DFT results

Al1 Mo4 (space group I4/m); r²SCAN; cell volume per atom: 15.4 Å³ per atom
Au4 Nb1 (space group C2/m); BEEF-vdW; cell volume per atom: 18.2 Å³ per atom
YAu2As2 (space group P-3m1); PET-OMat-S (machine-learned potential); lowest optical phonon frequency at Γ (imaginary shown as negative): 46.31 cm-1
BiSb3Se4Te2 (space group R3m); rVV10 (remark: doubtful: the gap is so narrow that the bands may be inverted); harmonic mean of the directional hole effective masses: 0.133 m_e
Al1 Cu1 Ru2 (space group R3̄m), on the lattice of Ru2NiCu; GGA-PBEsol; average electron speed at the Fermi level: 3.045 10⁵ m/s
As2 Ca1 O8 Sn1 (space group C2/m), on the lattice of CaSnP2O8; r²SCAN; theoretical electronic band gap: 3.49 eV
Ta₂N (ditantalum nitride) (space group P6₃/mmc); r²SCAN; cell volume per atom: 13.4 Å³ per atom
O2 Y1 (space group C2/m); GGA-PBEsol; mean electronic dielectric constant ε∞: 4.238; zero-frequency electronic refractive index (directional average): 2.059